Simulation summary

At the PBE+U level, orthorhombic Li2MnF4 [Cmmm] (+1% biaxial strain in the (001) plane) shows a net magnetic moment of 0.71 μB/atom.
At the PBEsol level, CaTaFe4 [F-43m] (+2% biaxial strain in the (001) plane) shows a net magnetic moment of 0.99 μB/atom.
According to PBE, CaNi9Ag2 [P63/mmc] has a net magnetic moment of 0.29 μB/atom.
At the r2SCAN level, Mn2Fe3Co3 [Pmm2] (+2.4% uniaxial strain along [100]) shows a net magnetic moment of 2.38 μB/atom.
At the SCAN level, CoNiCu [I4mm] shows a net magnetic moment of 0.81 μB/atom.
According to r2SCAN, orthorhombic Ta3MoO8 [Immm] (at 20 GPa) has a net magnetic moment of 0.18 μB/atom.
According to TPSS, Co4NiAl5 [P4/m] (-1.2% biaxial strain in the (001) plane) has a net magnetic moment of 0.14 μB/atom.
According to LDA, tetragonal Fe2CoNi [P4/mmm] has a net magnetic moment of 1.61 μB/atom.
At the PBE+U level, hexagonal perovskite RbNiCl3 (+1% uniaxial strain along [0001]) shows a net magnetic moment of 0.40 μB/atom.
According to PBE, VMnFe4 [P-6m2] (remark: doubtful) has a net magnetic moment of 1.20 μB/atom.
At the r2SCAN level, trigonal Rb2InMnF6 [P-3m1] shows a net magnetic moment of 0.00 μB/atom.
At the PBEsol+U level, tetragonal BaCaCr2O6 [P4/mmm] (spins ferromagnetic) shows a net magnetic moment of 0.40 μB/atom.
At the LDA level, tetragonal Zr2CrB2 [P4/mbm] (remark: not the ground state) shows a net magnetic moment of 0.05 μB/atom.
According to r2SCAN+rVV10, trigonal MnFe2NiGe2 [P3m1] has a net magnetic moment of 1.25 μB/atom.
According to rSCAN, rhombohedral Bi2FeAlSe6 [R3] has a net magnetic moment of 0.50 μB/atom.
At the r2SCAN level, Re2SeTe3 [P3m1] (remark: doubtful) shows a net magnetic moment of 0.30 μB/atom.
At the LDA level, tetragonal TaCrN2 [P4/mmm] (+4.5% biaxial strain in the (001) plane) shows a net magnetic moment of 0.62 μB/atom.
According to PBE, orthorhombic Zr2CoRuNi2Si4 [C222] has a net magnetic moment of 0.06 μB/atom.
According to PBEsol, Ca2TiCrO6 [P4/mmm] has a net magnetic moment of 0.20 μB/atom.
At the PBE level, orthorhombic FePt2Cu [Pmmm] (+2% uniaxial strain along [010]) shows a net magnetic moment of 0.00 μB/atom.
At the PBE level, tetragonal TiTaO4 [P-4m2] (on the lattice of ScTaO4) shows a net magnetic moment of 0.15 μB/atom.
According to r2SCAN, cubic PbRuO3 [Pm-3m] (remark: doubtful) has a net magnetic moment of 0.44 μB/atom.
At the PBE level, hexagonal RhCo3Al10 [P6_3/mmc] shows a net magnetic moment of 0.00 μB/atom.
At the r2SCAN level, hexagonal ScMn4AlO7 [P6_3/mmc] shows a net magnetic moment of 0.00 μB/atom.
At the optB88-vdW level, trigonal WVS2Se2 [P3m1] shows a net magnetic moment of 0.13 μB/atom.
According to PBE, rhombohedral Mn20Ni3C6 [R3m] has a net magnetic moment of 0.29 μB/atom.
According to PBE, tetragonal IrCo12Ga2Sn [P4/mmm] has a net magnetic moment of 0.97 μB/atom.
According to PBEsol, cubic MnN [Fm-3m] (remark: not the ground state) has a net magnetic moment of 1.35 μB/atom.
According to PBE+U, orthorhombic SrFeCo4O7 [Cmc2_1] has a net magnetic moment of 0.31 μB/atom.
At the PBE level, tetragonal K2ReF4Cl2 [P4/mmm] (at 4.5 GPa) shows a net magnetic moment of 0.30 μB/atom.
At the PBEsol level, rhombohedral Fe2BiAsO6 [R3] shows a net magnetic moment of 0.60 μB/atom.
At the PBE level, tetragonal Pd2NiCu2 [P4/mmm] shows a net magnetic moment of 0.17 μB/atom.